Crystal & Case & Theory & Remark & Result \\
\hline
the gas-phase protolysis GeCl2I2 + HI → GeClI3 + HCl & - & ωB97X-D3(BJ) & - & activation entropy ΔS‡ at 298 K and 1 bar for the singlet pathway from isolated reactants -151.1 J/(mol K); zero-point energy correction to the activation enthalpy from separated reactants (singlet pathway) -1.3 kJ/mol \\
gas-phase reaction TaF3I2 + HI → TaF2I3 + HF & - & ωB97X-D3(BJ) & - & activation entropy ΔS‡ at 298 K and 1 bar for the singlet pathway from isolated reactants -155.8 J/(mol K); zero-point energy correction to the activation enthalpy from separated reactants (singlet pathway) -0.4 kJ/mol \\
gas-phase oxidative addition Mo(EtCp)2 + CH3CH2I → Mo(C2H5)(EtCp)2I & - & ωB97X-D3(BJ) & - & activation entropy ΔS‡ at 298 K and 1 bar for the singlet pathway from isolated reactants -214.4 J/(mol K); zero-point energy correction to the activation enthalpy from separated reactants (singlet pathway) 3.0 kJ/mol \\
vapor-phase conversion of Ti(CH3)Cl3 and SiCl4 into TiCl4 and SiCl3CH3 by exchange of ligands & - & ωB97X-D3(BJ) & - & activation entropy ΔS‡ at 298 K and 1 bar for the singlet pathway from isolated reactants -193.7 J/(mol K); zero-point energy correction to the activation enthalpy from separated reactants (singlet pathway) 7.4 kJ/mol \\
gas-phase silylation reaction RuOF4 + SiH2Cl2 → RuO(SiHCl2)F3 + HF & - & ωB97X-D3(BJ) & - & activation entropy ΔS‡ at 298 K and 1 bar for the singlet pathway from isolated reactants -164.0 J/(mol K); zero-point energy correction to the activation enthalpy from separated reactants (singlet pathway) -5.2 kJ/mol \\
gas-phase reaction Ru(cod)(CO)2 + SiH2Cl2 → RuH(SiHCl2)(cod)(CO)2 & cod: 1,5-cyclooctadiene & ωB97X-D3(BJ) & - & activation entropy ΔS‡ at 298 K and 1 bar for the singlet pathway from isolated reactants -172.3 J/(mol K); zero-point energy correction to the activation enthalpy from separated reactants (singlet pathway) 0.7 kJ/mol \\
the gas-phase abstraction Ti(N(CH3)2)2Cl2 + CH3 → Ti(CH3NCH2)(N(CH3)2)Cl2 + CH4 & - & ωB97X-D3(BJ) & - & activation entropy ΔS‡ at 298 K and 1 bar for the doublet pathway from isolated reactants -141.1 J/(mol K); change in zero-point energy on going from the free reactants to the doublet transition state -2.1 kJ/mol \\
the gas-phase ligand exchange BCl(CH3)2 + Al(CH3)3 → B(CH3)3 + Al(CH3)2Cl & - & ωB97X-D3(BJ) & - & activation entropy ΔS‡ at 298 K and 1 bar for the singlet pathway from isolated reactants -194.4 J/(mol K); zero-point energy correction to the activation enthalpy from separated reactants (singlet pathway) 8.5 kJ/mol \\
the gas-phase ligand exchange TiCpCl3 + AlCl3 → TiCl4 + AlCpCl2 & - & ωB97X-D3(BJ) & - & activation entropy ΔS‡ at 298 K and 1 bar for the singlet pathway from isolated reactants -194.6 J/(mol K); zero-point energy correction to the activation enthalpy from separated reactants (singlet pathway) -1.8 kJ/mol \\
gas-phase oxidative addition MoCp2 + GeH4 → MoH(GeH3)Cp2 & - & ωB97X-D3(BJ) & spin-contaminated & activation entropy ΔS‡ at 298 K and 1 bar for the singlet pathway from isolated reactants -130.9 J/(mol K); zero-point energy correction to the activation enthalpy from separated reactants (singlet pathway) 4.2 kJ/mol \\
vapor-phase conversion of InCl3 and SiH2I2 into InCl2I and SiH2ClI by exchange of ligands & - & ωB97X-D3(BJ) & - & activation entropy ΔS‡ at 298 K and 1 bar for the singlet pathway from isolated reactants -170.3 J/(mol K); zero-point energy correction to the activation enthalpy from separated reactants (singlet pathway) 2.8 kJ/mol \\
gas-phase ligand exchange WO2Cl2 + CH3CH(CH3)OH → WO2(CH3CH(CH3)O)Cl + HCl & - & ωB97X-D3(BJ) & - & activation entropy ΔS‡ at 298 K and 1 bar for the singlet pathway from isolated reactants -179.3 J/(mol K); zero-point energy correction to the activation enthalpy from separated reactants (singlet pathway) -10.0 kJ/mol \\